Compound & Case & Functional & Remark & Thermochemical threshold at 0 K [eV] \\
\hline
the gas-phase dissociative electron attachment e⁻ + SiH3(iPr) → SiH2(iPr) + H⁻ & - & ωB97M-V//ωB97X-D3(BJ) & not checked against measurements & 3.20 \\
electron-impact ion-pair formation from gas-phase ReI$_{4}$ giving ReI$_{3}$⁺ and I⁻ & - & PBE0-D3(BJ)//ωB97X-D3(BJ) & not checked against measurements & 6.87 \\
gas-phase electron-impact dissociative ionization Al(OAc)$_{3}$ + e⁻ → OAc⁺ (rearranged) + Al(OAc)$_{2}$ + 2e⁻ & - & B2GP-PLYP-D3(BJ)//ωB97X-D3(BJ) & not checked against measurements & 13.59 \\
the gas-phase ion-pair formation e⁻ + AlH2(hmds) → AlH(hmds)⁺ (rearranged) + H⁻ + e⁻ & hmds: bis(trimethylsilyl)amido & ωB97M-V//ωB97X-D3(BJ) & not checked against measurements & 8.39 \\
the gas-phase dissociative ionization e⁻ + MoBr(CO)3 → MoBr(CO)2 + CO⁺ + 2 e⁻ & - & PBE0-D3(BJ)//ωB97X-D3(BJ) & not checked against measurements; a ground state's spin is unsure & 15.98 \\
gas-phase dissociative ionization e⁻ + HfCl3(NEt2) → HfCl2(NEt2)⁺ (rearranged) + Cl + 2 e⁻ & - & PBE0-D3(BJ)//ωB97X-D3(BJ) & not checked against measurements & 11.55 \\
dissociative electron ionisation of an isolated NiHBr molecule into NiBr⁺, atomic hydrogen and 2 outgoing electrons & - & B2GP-PLYP-D3(BJ)//ωB97X-D3(BJ) & not checked against measurements; a ground state's spin is unsure & 11.34 \\
gas-phase dissociative electron attachment e⁻ + GaCl2(StBu) → GaCl2 + StBu⁻ & - & B2GP-PLYP-D3(BJ)//ωB97X-D3(BJ) & not checked against measurements & 1.42 \\